According to PBE, a neutral Cuᵢ center in orthorhombic CdHgSeTe (space group Pmm2, #25) (simulation box of 32 atoms) has a computed gap between filled and empty levels of 0.000 eV.

At the r²SCAN level, the (010) surface of InGa2Al2As5 (space group Cm) (4.1 Å film) shows an electron affinity of 3.56 eV.

At the r²SCAN level, a La_K center in orthorhombic Hg₂K (space group Imma, #74) (1/8 substitution) shows a lattice constant a of 5.270 Å, a lattice constant b of 7.980 Å, a lattice constant c of 8.661 Å, a mean distance from the doped site to its 16 nearest neighbours of 3.755 Å and a change in volume per atom of -3.671 %.

According to rSCAN, a 2D sheet of tetragonal CuLiBr₂ (space group P-4m2, #115) (1-layer-thick film) has an electron affinity of 2.87 eV.

According to LAK, L12 PtNi₃ (space group Pm-3m, #221) has a density of states within about 0.4 eV of the Fermi level of 1.033 states/eV per atom, a spin polarisation near the Fermi level of -75.18 % and a largest spin moment on one atom of 0.974 μB.

At the PBEsol level, a N_O center in rutile ruthenia (1/16 substitution) shows a density of states within about 0.4 eV of the Fermi level of 0.637 states/eV per atom.

According to r²SCAN, an As_O center (site 1 of 6) in monoclinic Gd₃LaO₆ (space group Pm, #6) (1/18 substitution) has a net spin moment of the cell of 64 μB and a largest spin moment on one atom of 6.868 μB.

At the PBEsol level, the (1 1 0) facet of cubic lutetium dihydride (8.8 Å slab) shows a distance between the film's outermost nuclei of 7.259 Å and a shortest distance between two atoms of 2.042 Å.